Computed values

Ti3Ir3Si2Ge (P-6); PET-MAD-S 1.6 (machine-learned potential); mean atomic volume: 15 A^3/atom
Hf5SnSb2 (I4/mcm); DFT-r2SCAN; mean atomic volume: 22 A^3/atom